When TiGe₂O₆ in C2, #5 is calculated with LAK, the theoretical band gap is 4.90 eV. We ran HSE03 on Sc3GaO6 in R3 and found that its theoretical band gap is 5.90 eV. We ran LDA (VWN) on a sheet of In2SeS in R3m (3 layers) and found that its theoretical band gap is 0.71 eV. When a (0 1 0)-oriented MnFeB₂ surface in Pmc2₁, #26 (12.1 Å thick film) is calculated with DFT-PBEsol, the theoretical band gap is 0.00 eV. When ordered In₀.₄Ga₀.₆P in Cm, #8 is calculated with HSE06@PBE, the theoretical band gap is 1.73 eV. Experiment gives In0.4Ga0.6P (alloy, F-43m) an optical gap of 1.85 eV (continuous film 3-3.5 nm thick on GaP(111), ion-implanted and annealed, light absorption edge extrapolation). When a two-dimensional crystal of stannic selenide is calculated with HSEsol, the theoretical band gap is 1.42 eV. When the (100) surface of Na4PdPtAs4 in C2/m (13.6 Å film) is calculated with PW91, the theoretical band gap is 0.00 eV. We ran DFT-r2SCAN on a (112̄0)-oriented AlBAs₂ surface in R3m, #160 (13.0 Å thick film) and found that its theoretical band gap is 0.49 eV.